First-principles data

| formula | space group | case | functional | remark | specific surface energy [J/m^2] |
|---|---|---|---|---|---|
| CaMgCd2S4 | Pc, no. 7 | (010) surface plane | r2SCAN | - | 0.43 |
| NaCa12Sn4SbTe18 | Cm, no. 8 | (130) surface plane | r2SCAN | perhaps lowered by a distortion | 0.39 |
| Sc2AsP | P4/nmm, no. 129 | (001) surface plane | r2SCAN | - | 0.70 |
| ThTe (thorium monotelluride) | I4_1md, no. 109 | (107) surface plane | r²SCAN+rVV10 | - | 1.12 |
| CsGdO2 | P6_3/mmc, no. 194 | (0001) surface plane | r²SCAN+rVV10 | - | 0.49 |
| B2Te3O12 | R-3m | (0001) surface | r2SCAN | - | 0.02 |
| Mn3CoAs4 | P-3m1 | (10-12) surface | r2SCAN | - | 0.94 |
| Zr4N5 | I4/m, no. 87 | (100) surface plane | r2SCAN | - | 1.47 |
| Ca3B2N4 | Pm-3m | (210) surface | r²SCAN+rVV10 | perhaps lowered by a distortion | 1.42 |
| K2BaSiTe4 | I-42m | (321) surface | r²SCAN+rVV10 | - | 0.41 |
| BaSi2B2O8 | Pnma, no. 62 | (201) surface plane | r2SCAN | - | 0.80 |
| Sc2Zr3In10Pb5 | F222 | (051) surface | r2SCAN | - | 0.64 |